Calculations on an O atom (neighbours Ga at 1.88 Å (which has 4 O), Zn at 1.93 Å (4 O), Zn at 2.08 Å (4 O), Zn at 2.11 Å (4 O); 2.5 Å from the defect) at an O vacancy (charge +2; the missing O was bonded to 1 In, 1 Ga and 2 Zn; nearest metals Zn at 2.1 Å, In at 2.2 Å, Zn at 2.3 Å, Ga at 2.6 Å and Ga at 3.6 Å) in amorphous InGaZnO4 generated with a cooling rate of 3 K/ps (1 eV broadening, energy scale calibrated to ZnO's measured peak) with LAK with a full core hole on r2SCAN geometries (remark: such values missed their lab check; a learned potential made the glass; includes a lasting rearrangement of the glass) yield an onset of the O K-edge absorption (where the cross-section reaches 0.25 Mb) of 532.16 eV, a centroid of the O K-edge absorption (over 528 to 548 eV) of 538.74 eV, a peak energy of the O K-edge absorption (1st of 3 peaks) of 534.0 eV, a peak energy of the O K-edge absorption (2nd of 3 peaks) of 536.1 eV and a peak energy of the O K-edge absorption (3rd of 3 peaks) of 543.0 eV.